Computed values

- tetragonal ordered AlSb₀.₅As₀.₅ (space group P4̄m2), Y_{Al}, an ordered alloy: DD-RSH-CAM distance from the Y atom to its nearest neighbour, As (charge 0) 2.75 Å, displacement of the Y atom from the lattice site (charge 0) 0.28 Å